Calculated properties

We ran DFT (LDA) on trigonal Hg2SSe (#156) and found that its frequency of the lowest Γ-point optical mode (negative values denote imaginary frequencies) is 20.85 cm-1. When hexagonal Mg2SbBr (#187) is calculated with PET-OMat-S (machine-learned potential), the frequency of the lowest Γ-point optical mode (negative values denote imaginary frequencies) is 25.38 cm-1.